Calculated properties

- Cs$_{2}$AgNp$_{3}$S$_{8}$ (P1): r2SCAN+rVV10 spin splitting between the valence band edges 0.23 eV, width of the fully spin-polarized energy window above the CBM 1.02 eV
- VBr$_{4}$F$_{6}$ (P2$_{1}$/c): r2SCAN+rVV10 spin splitting between the valence band edges 0.07 eV, width of the fully spin-polarized energy window above the CBM 0.91 eV
- GdYb$_{3}$V$_{4}$O$_{16}$ (C222): r2SCAN meta-GGA spin splitting between the valence band edges 0.21 eV, width of the fully spin-polarized energy window above the CBM 2.25 eV
- Na$_{4}$Cu(P$_{3}$O$_{9}$)$_{2}$·4H$_{2}$O (P$\bar{1}$): r2SCAN+U spin splitting between the valence band edges 0.22 eV, width of the fully spin-polarized energy window above the CBM 2.66 eV
- NiMn$_{2}$SnO$_{6}$ (P1): r2SCAN+U spin splitting between the valence band edges 1.23 eV, width of the fully spin-polarized energy window above the CBM 1.84 eV
- Ce$_{2}$OBr$_{3}$ (C2/m): r2SCAN+rVV10 spin splitting between the valence band edges 0.11 eV, width of the fully spin-polarized energy window above the CBM 0.22 eV
- Li6FeV3(PO4)6 (P1): r2SCAN+U spin splitting between the valence band edges 1.81 eV, width of the fully spin-polarized energy window above the CBM 1.55 eV
- V$_{2}$(HPO$_{4}$)$_{3}$(PO$_{4}$) (P1): r2SCAN+U spin splitting between the valence band edges 0.72 eV, width of the fully spin-polarized energy window above the CBM 0.08 eV
- CsNaNbF$_{6}$ (P$\bar{3}$1c): r2SCAN meta-GGA spin splitting between the valence band edges 5.46 eV, width of the fully spin-polarized energy window above the CBM 0.45 eV
- TlV$_{5}$S$_{8}$ (Cm): r2SCAN meta-GGA spin splitting between the valence band edges 0.11 eV, width of the fully spin-polarized energy window above the CBM 0.14 eV
- SrV$_{4}$O$_{10}$ (P$\bar{1}$): r2SCAN+U spin splitting between the valence band edges 1.89 eV, width of the fully spin-polarized energy window above the CBM 0.18 eV
- Li$_{6}$Zr$_{6}$HCl$_{18}$ (P1): r2SCAN meta-GGA spin splitting between the valence band edges 0.05 eV, width of the fully spin-polarized energy window above the CBM 0.62 eV
- MnSb$_{2}$H$_{4}$F$_{16}$ (P$\bar{1}$): r2SCAN+U+rVV10 spin splitting between the valence band edges 2.35 eV, width of the fully spin-polarized energy window above the CBM 0.07 eV
- CuMg30ZnO32 (P4/mmm): r2SCAN+U spin splitting between the valence band edges 0.33 eV, width of the fully spin-polarized energy window above the CBM 2.71 eV
- Ti3V5O16 (Cm): r2SCAN+U spin splitting between the valence band edges 1.58 eV, width of the fully spin-polarized energy window above the CBM 0.71 eV
- CrTi$_{2}$F$_{9}$ (C2): r2SCAN+U spin splitting between the valence band edges 2.30 eV, width of the fully spin-polarized energy window above the CBM 0.06 eV
- Tl$_{3}$Ce$_{2}$YS$_{6}$ (C2/m): r2SCAN+rVV10 spin splitting between the valence band edges 1.02 eV, width of the fully spin-polarized energy window above the CBM 0.28 eV
- CdInNpBr6 (P-31c): r2SCAN+U spin splitting between the valence band edges 0.26 eV, width of the fully spin-polarized energy window above the CBM 0.16 eV
- Ca$_{5}$MnCl$_{12}$ (C2/m): r2SCAN+U+rVV10 spin splitting between the valence band edges 0.59 eV, width of the fully spin-polarized energy window above the CBM 0.25 eV
- SrU$_{2}$S$_{5}$ (P2$_{1}$/c): r2SCAN meta-GGA spin splitting between the valence band edges 0.90 eV, width of the fully spin-polarized energy window above the CBM 0.84 eV
- In2HfF11 (Ibam): r2SCAN meta-GGA spin splitting between the valence band edges 0.04 eV, width of the fully spin-polarized energy window above the CBM 4.26 eV
- MgNi2IrO6 (R3): r2SCAN+U spin splitting between the valence band edges 0.22 eV, width of the fully spin-polarized energy window above the CBM 2.79 eV
- Eu2YbNbO6 (P21/c): r2SCAN meta-GGA spin splitting between the valence band edges 1.19 eV, width of the fully spin-polarized energy window above the CBM 0.67 eV
- LiInUBr$_{6}$ (P$\bar{3}$1c): r2SCAN+U spin splitting between the valence band edges 0.21 eV, width of the fully spin-polarized energy window above the CBM 1.04 eV
- Ca$_{2}$CrO$_{3}$(PO$_{4}$) (Cm): r2SCAN+U spin splitting between the valence band edges 1.57 eV, width of the fully spin-polarized energy window above the CBM 0.88 eV
- RbWO(P2O7) (P21/c): r2SCAN+U spin splitting between the valence band edges 1.91 eV, width of the fully spin-polarized energy window above the CBM 0.44 eV
- RbEuTe2O8 (C2/c): r2SCAN meta-GGA spin splitting between the valence band edges 0.30 eV, width of the fully spin-polarized energy window above the CBM 2.09 eV
- Cs$_{2}$LiWF$_{6}$ (Pmmn): r2SCAN+U spin splitting between the valence band edges 3.66 eV, width of the fully spin-polarized energy window above the CBM 0.47 eV
- C$_{20}$H$_{28}$CoN$_{4}$O$_{12}$ (P$\bar{1}$): r2SCAN+rVV10 spin splitting between the valence band edges 0.30 eV, width of the fully spin-polarized energy window above the CBM 0.17 eV
- Re$_{2}$O$_{4}$Cl$_{5}$ (P1): r2SCAN+rVV10 spin splitting between the valence band edges 0.80 eV, width of the fully spin-polarized energy window above the CBM 0.48 eV
- GaMo4Se4S4 (F-43m): r2SCAN meta-GGA spin splitting between the valence band edges 0.10 eV, width of the fully spin-polarized energy window above the CBM 0.83 eV
- Li3Ce2PuS6 (C2/m): r2SCAN meta-GGA spin splitting between the valence band edges 2.02 eV, width of the fully spin-polarized energy window above the CBM 0.59 eV